Crystal, Case, Method, Remark, Result
non-crystalline In–Ga–Zn oxide with [In]:[Ga]:[Zn] = 1:2:1, "Ga atom (bonded to 5 O; to 4 O without the defect; 3.86 Å from the defect) at an O vacancy holding one H (charge +1; as H on metal; the missing O was bonded to 3 Ga; nearest metals Ga at 1.7 Å, Ga at 2.7 Å, Zn at 3.2 Å, Ga at 3.3 Å and Zn at 3.5 Å)", LAK on r2SCAN geometries, such values missed their lab check; a learned potential made the glass, C_Q(⁷¹Ga) 14.0 MHz
Ga₂O₃ in the amorphous phase, "Ga atom (bonded to 5 O at 1.81 to 2.30 Å) (the lower in coupling of 2 such), no defects, quench #1", r2SCAN with semicore states, such values missed their lab check; a learned potential made the glass, C_Q(⁷¹Ga) -26.1 MHz
amorphous Ga-Zn mixed oxide with a molar Ga-to-Zn ratio of 1:1, "Ga atom (bonded to 4 O at 1.84 to 1.89 Å) (the lower in coupling of 2 such), no defects, quench #2", r2SCAN, such values missed their lab check; a learned potential made the glass, C_Q(⁷¹Ga) -16.5 MHz; EFG asymmetry parameter η 0.44
amorphous InGaZnO4, "Ga atom (bonded to 5 O; 3.16 Å from the defect) at interstitial H (charge -1; as H on metal; nearest metals Ga at 1.9 Å, In at 1.9 Å, Ga at 3.2 Å, Ga at 3.2 Å and Ga at 3.4 Å)", HSE06 on r2SCAN geometries, such values missed their lab check; a learned potential made the glass; usually not the lowest form at this charge; includes a lasting rearrangement of the glass, C_Q(⁷¹Ga) -21.8 MHz
amorphous Ga-Zn oxide (Ga:Zn = 5:1), "Ga atom (bonded to 5 O; 3.37 Å from the defect) at an O vacancy holding two H (charge +2; as one H on metal and a hydroxyl; the missing O was bonded to 2 Ga and 2 Zn; nearest metals Ga at 1.8 Å, Zn at 2.2 Å, Ga at 2.3 Å, Zn at 2.5 Å and Ga at 3.2 Å)", LAK on r2SCAN geometries, such values missed their lab check; a learned potential made the glass, C_Q(⁷¹Ga) -17.7 MHz
amorphous In-Ga-Zn oxide (In:Ga:Zn = 3:1:2), "Ga atom (bonded to 4 O at 1.81 to 1.85 Å), defect-free, quenched sample 1", r2SCAN with semicore states, such values missed their lab check; a learned potential made the glass, C_Q(⁷¹Ga) 22.2 MHz
non-crystalline In–Ga–Zn oxide with [In]:[Ga]:[Zn] = 1:3:2, "Ga atom (bonded to 4 O; 2.89 Å from the defect) at interstitial H (charge +1; as a hydroxyl; nearest metals Ga at 2.3 Å, Zn at 2.7 Å, In at 2.7 Å, Ga at 2.9 Å and In at 2.9 Å)", HSE06 on r2SCAN geometries, such values missed their lab check; a learned potential made the glass, C_Q(⁷¹Ga) 12.7 MHz
amorphous Ga-Zn mixed oxide with a molar Ga-to-Zn ratio of 2:1, "Ga atom (bonded to 5 O; 2.43 Å from the defect) at interstitial H (charge +1; as a hydroxyl; nearest metals Ga at 2.4 Å, Ga at 2.5 Å, Zn at 2.8 Å, Zn at 2.9 Å and Zn at 3.3 Å)", LAK on r2SCAN geometries, such values missed their lab check; a learned potential made the glass; includes a lasting rearrangement of the glass, C_Q(⁷¹Ga) 16.3 MHz
amorphous In-Ga mixed oxide with a molar In-to-Ga ratio of 1:1, "Ga atom (bonded to 4 O; 3.70 Å from the defect) at an O vacancy (charge 0; the missing O was bonded to 3 In and 1 Ga; nearest metals Ga at 1.8 Å, In at 1.8 Å, In at 2.2 Å, In at 2.5 Å and Ga at 3.3 Å)", r2SCAN, such values missed their lab check; a learned potential made the glass, C_Q(⁷¹Ga) 19.1 MHz; EFG asymmetry parameter η 0.25
amorphous In-Ga-Zn oxide (In:Ga:Zn = 2:3:1), "Ga atom (bonded to 4 O; 2.63 Å from the defect) at interstitial H (charge -1; as a hydroxyl; nearest metals Zn at 2.5 Å, Ga at 2.6 Å, In at 2.8 Å, In at 2.9 Å and In at 3.0 Å)", LAK on r2SCAN geometries, "such values missed their lab check; a learned potential made the glass; metals trap two of the electrons, and in HSE06 such forms are almost never as stable as charge +1; includes a lasting rearrangement of the glass; the sign means little, as η is near 1", C_Q(⁷¹Ga) -19.9 MHz
amorphous In-Ga oxide (In:Ga = 3:1), "Ga atom (with a share of the trapped electrons; neighbours O at 1.87, 2.00, 2.04 and 2.08 Å; nearest metal In at 2.64 Å; 1.99 Å from the defect) at an O vacancy (charge 0; the missing O was bonded to 1 In and 2 Ga; nearest metals Ga at 2.0 Å, In at 2.0 Å, Ga at 2.7 Å, Ga at 3.2 Å and In at 3.5 Å)", HSE06 on r2SCAN geometries, such values missed their lab check; a learned potential made the glass, C_Q(⁷¹Ga) -11.1 MHz; EFG asymmetry parameter η 0.16
amorphous In-Ga-Zn oxide (In:Ga:Zn = 1:3:6), "Ga atom (bonded to 4 O at 1.79 to 1.89 Å), defect-free, quenched sample 2", LAK on r2SCAN geometries, such values missed their lab check; a learned potential made the glass, C_Q(⁷¹Ga) 20.2 MHz
non-crystalline In–Ga–Zn oxide with [In]:[Ga]:[Zn] = 2:1:1, "Ga atom (bonded to 6 O at 1.87 to 2.13 Å), no defects, quench #4", HSE06 on r2SCAN geometries, such values missed their lab check; a learned potential made the glass, C_Q(⁷¹Ga) -16.4 MHz
amorphous In-Ga-Zn oxide (In:Ga:Zn = 1:4:1), "Ga atom (bonded to 4 O; 3.18 Å from the defect) at interstitial H (charge -1; as a hydroxyl; nearest metals Ga at 2.4 Å, Zn at 2.6 Å, In at 2.8 Å, In at 2.9 Å and Ga at 3.2 Å)", r2SCAN, "such values missed their lab check; a learned potential made the glass; metals trap two of the electrons, and in HSE06 such forms are almost never as stable as charge +1; the sign means little, as η is near 1", C_Q(⁷¹Ga) 12.3 MHz; EFG asymmetry parameter η 0.91
non-crystalline In–Ga–Zn oxide with [In]:[Ga]:[Zn] = 1:1:2, "Ga atom (bonded to 4 O; 3.74 Å from the defect) at an O vacancy (charge 0; the missing O was bonded to 2 In and 2 Zn; nearest metals Zn at 1.7 Å, In at 2.2 Å, In at 2.6 Å, Zn at 3.0 Å and Ga at 3.1 Å)", LAK on r2SCAN geometries, such values missed their lab check; a learned potential made the glass, C_Q(⁷¹Ga) 21.7 MHz
amorphous In-Ga mixed oxide with a molar In-to-Ga ratio of 1:5, "Ga atom (bonded to 4 O at 1.81 to 1.87 Å), no defects, quench #1", LAK on r2SCAN geometries, such values missed their lab check; a learned potential made the glass, C_Q(⁷¹Ga) -14.8 MHz
amorphous In-Ga mixed oxide with a molar In-to-Ga ratio of 1:2, "Ga atom (bonded to 4 O at 1.80 to 1.93 Å), no defects, quench #2", LAK on r2SCAN geometries, such values missed their lab check; a learned potential made the glass, C_Q(⁷¹Ga) 23.9 MHz
non-crystalline In–Ga–Zn oxide with [In]:[Ga]:[Zn] = 2:2:1, "Ga atom (bonded to 4 O at 1.84 to 1.91 Å), no defects, quench #2", LAK on r2SCAN geometries, such values missed their lab check; a learned potential made the glass, C_Q(⁷¹Ga) 15.8 MHz
non-crystalline In–Ga–Zn oxide with [In]:[Ga]:[Zn] = 10:1:1, "Ga atom (bonded to 6 O at 1.97 to 2.05 Å), no defects, quench #3", HSE06 on r2SCAN geometries, such values missed their lab check; a learned potential made the glass, C_Q(⁷¹Ga) -11.6 MHz
non-crystalline In–Ga–Zn oxide with [In]:[Ga]:[Zn] = 4:2:3, "Ga atom (bonded to 4 O; 2.54 Å from the defect) at interstitial H (charge -1; as H on metal; nearest metals In at 1.8 Å, In at 2.1 Å, Zn at 2.5 Å, Ga at 2.5 Å and Zn at 3.2 Å)", HSE06 on r2SCAN geometries, such values missed their lab check; a learned potential made the glass; usually not the lowest form at this charge, C_Q(⁷¹Ga) 24.8 MHz
amorphous Ga-Zn oxide (Ga:Zn = 1:5), "Ga atom (bonded to 4 O; 3.48 Å from the defect) at interstitial H (charge -1; as H on metal; nearest metals Zn at 1.6 Å, Zn at 1.8 Å, Zn at 1.9 Å, Zn at 3.3 Å and Zn at 3.4 Å)", LAK on r2SCAN geometries, "such values missed their lab check; a learned potential made the glass; usually not the lowest form at this charge; the sign means little, as η is near 1", C_Q(⁷¹Ga) -13.0 MHz